Calculated properties

DFT-r2SCAN run on Sc2CoPd (space group P4/mmm) finished: formation enthalpy = -0.61 eV/atom
r2SCAN+rVV10 run on NbAt2Cl2 (space group Immm) finished: formation enthalpy = -0.99 eV/atom
r2SCAN+U run on Na3Ca2UO6 (space group C2/m) finished: formation enthalpy = -2.89 eV/atom
DFT-r2SCAN run on LaAg5 (space group F-43m) finished: formation enthalpy = -0.19 eV/atom